{"formula": "SiH2I2* → SiH2I* + I* on Co-precovered Co/Si-terminated CoSi(100) (20.5 Co/nm²)", "case": "surface cell area 1.17 nm²", "xc": "RPBE//rev-vdW-DF2", "remark": "an adsorbed state may be short-lived; it may split as it lands; further bonds break past the saddle", "forward barrier Ea,fwd, referenced to the adsorbed reactant [eV]": 0.19}
{"formula": "a Si dangling bond (backed by three Si) near the interface of HfSiO4 on Si(001)", "case": "0.6 Å into the Si from interface 1, the upper (001) face of Si against HfSiO4, total charge 0, reaction: among the atoms of Si• + HCl, a step that breaks Cl-H and forms Si-H", "xc": "HISS", "remark": "one path at one site in one model; a more direct path may be much lower; not checked against measurements", "energy barrier from the initial state to the transition state [eV]": 0.23}
{"formula": "Si-doped AlN (P63mc, 2.78% of Al sites substituted, 1.3×10²¹ cm⁻³)", "case": "periodic charge-neutral dopants, lattice of the undoped crystal from r2SCAN, site point group m, no spin-orbit coupling", "xc": "TASK on r2SCAN geometries", "remark": "not checked against measurements; another form is close in energy, and other methods may prefer it", "rms electron–defect scattering matrix element of the dopant multiplied by supercell volume Ω, for q = 0.63 Å⁻¹ at 0.80 eV from the conduction band edge [eV Å³]": 47}
{"formula": "bare monoclinic ZrO2(-111)", "case": "C atom (in C5HF6O2; bonded to 3 F and C; one of 2 alike) of reacted hexafluoroacetylacetone (enol) (split into C5HF6O2 (on Zr) and H (on O)), coverage 0.75 per nm²", "xc": "PBEsol ΔSCF on r2SCAN+rVV10 geometries", "remark": "not checked against measurements; other products may be lower", "C 1s chemical shift relative to C bonded to 3 F and C in gas-phase Hhfac, mean of 2 such atoms [eV]": -1.23}
{"formula": "zinc-blende SiGe", "sg": "F-43m", "case": "Ni on Si's site, an ordered alloy, charge -2, spin 1, about C3v symmetry, nucleus: Ni with 4 Ge at 2.33 Å, part of the defect and with the most spin", "xc": "r2SCAN on HSE06 geometries", "remark": "not checked against measurements", "NQCC of ⁶¹Ni [MHz]": -34.8}
{"formula": "zinc-blende silicon carbide", "case": "Mn(Si), 3C polytype, charge +1, spin 1, about Td symmetry, nucleus: Mn with 4 C at 1.92 Å, part of the defect and with the most spin", "xc": "DD-PBE0 on HSE06 geometries", "remark": "may be spin-contaminated", "Voronoi atomic spin population ρ [electrons]": 2.444}
{"formula": "hydroxylated α-cristobalite SiO2(101) (single silanols, 4.9 OH/nm²)", "case": "band of the bend of OH bonded to Si (mixed with the Si-O stretch of OH bonded to Si; the higher in wavenumber of 2 such; one mode per cell) at the reacting site after the step O-H* + HfCl4 → O-HfCl3* + HCl, cell area 1.6 nm²", "xc": "DFT-PBEsol", "remark": "not checked against measurements; the product may have lower forms", "per-cell infrared absorption intensity for light polarized normal to the surface [km/mol]": 4.1}
{"formula": "cubic Y2O3", "sg": "Ia-3", "case": "Zr on Y's site next to a vacancy of Y, charge -1, spin 1/2, on the Y site with 6 O at a mean 2.28 Å and the Y site with 6 O at a mean 2.28 Å, about C1 symmetry, nucleus: O with 4 Y at 2.26 to 2.37 Å, 2.76 Å from the atom with the most spin", "xc": "hybrid DFT (HSE06)", "remark": "this charge is never the stable one", "¹⁷O Fermi contact term [MHz]": -6.20, "anisotropic part b of the ¹⁷O hyperfine interaction (A∥ = a_iso + 2b) [MHz]": -7.51, "¹⁷O quadrupolar coupling constant CQ [MHz]": -0.57, "EFG asymmetry parameter η": 0.65, "Voronoi atomic spin population ρ [electrons]": 0.041, "Ns↑ − Ns↓ in the atom's PAW sphere [electrons]": 0.001}